| Compound | Space group | System | Functional | Remark | Result | lab value |
|---|---|---|---|---|---|---|
| RbLi2YF6 | P21/m | - | r²SCAN | - | shear modulus 26 GPa; Young's modulus 67 GPa | - |
| LaTa2 | Fd-3m, #227 | - | GGA-PBE | - | formation energy 0.35 eV/atom | - |
| Rb4V2O7 | C2/m | - | r2SCAN+rVV10 | - | magnetic moment 0.00 μB/atom | - |
| fluorite-type O2Pb | - | - | r²SCAN | - | density 10.56 g/cm³; energy above competing phases 120 meV/atom; cohesive energy 3.68 eV/atom; states at Fermi level 0.13 per eV per atom | O2Pb (P42/mnm): density = 9.4 g/cm³ (298 K); O2Pb (tetragonal, P42/mnm): cohesive energy = 3.3235 eV per atom (0 K) |
| CdCs2EuSb2 | Pmc21, #26 | - | r2SCAN+rVV10 | the magnetic order is undecided | magnetic moment 1.17 μB/atom | - |
| CuF6Mn2 | C2, #5 | - | r2SCAN+U | - | formation energy -2.57 eV/atom | - |
| LaOsSi | P4/nmm, #129 | - | r²SCAN | - | density 9.07 g/cm³; energy above competing phases -45 meV/atom; cohesive energy 6.28 eV/atom; states at Fermi level 0.72 per eV per atom | - |
| Ge2K2O7Pb2 | P-3, #147 | - | r²SCAN | - | volume 17.6 Å³/atom | - |
| F6HgRe | R-3, #148 | - | r²SCAN | - | largest atomic moment 1.45 μB; magnetisation 0.00 T; lead of parallel spins over the best other order -8 meV per magnetic atom | - |
| BrN3S4 | P21/m, #11 | - | an optimally tuned hybrid (PBE-based, with a spin-orbit correction) | - | computed excess of the least direct gap over the band gap, by the optimally tuned hybrid 0.05 eV | - |
| Be3O13P4 | P41212, #92 | - | r²SCAN | - | computed band gap 6.65 eV | - |
| Fe2GaMn2N5 | C2, #5 | - | r²SCAN | - | volume 11.0 Å³/atom | - |
| Co4Mn4N | I4/mmm, #139 | - | r²SCAN | - | bulk modulus 171 GPa | - |
| H7Mg2Mn | Imm2, #44 | - | GGA-PBEsol | - | magnetic moment 0.00 μB/atom | - |
| Fe2ScO4 | Imma | - | GGA-PBE | - | volume 11.3 Å³/atom | - |
| FeNiO5P | C2/c, #15 | transition: Néel | PBE force theorem, mean field | - | mean-field Néel temperature by the force theorem 770 K | - |
| C2NbSc2 | P-3m1, #164 | - | r²SCAN | - | volume 14.6 Å³/atom | - |
| vacancy-ordered double perovskite Cl6Cs2Hf | - | - | r2SCAN0 | - | formation energy -2.38 eV/atom | - |
| Co2CsTe2 | Cmmm, #65 | - | r²SCAN | - | largest atomic moment 2.06 μB; magnetisation 0.00 T; lead of parallel spins over the best other order -49 meV per magnetic atom | - |
| Lu2O5Se | Cc, #9 | - | HSE | - | formation energy -2.53 eV/atom | - |
| As2Ba4O | Cmce, #64 | - | r2SCANh | - | computed least direct gap 1.55 eV; density 5.14 g/cm³; energy above competing phases -23 meV/atom | - |
| ThSiTe | I4/mmm | - | r2SCAN+rVV10 | - | formation energy -1.02 eV/atom | - |
| BiEuHg2 | Fm-3m, #225 | - | r2SCAN+rVV10 | - | volume 27.2 Å³/atom | - |
| HIr4Mn4 | P4/mmm, #123 | - | r²SCAN | - | formation energy -0.37 eV/atom | - |